{"compound": "In4PbGe3Te4", "space_group": "Pm", "system": "+1.5% biaxial strain in the (001) plane", "method": "HSE06+D3(BJ)", "elastic strain energy [meV atom⁻¹]": 2.393, "average in-plane stress (tensile positive) [GPa]": 0.877}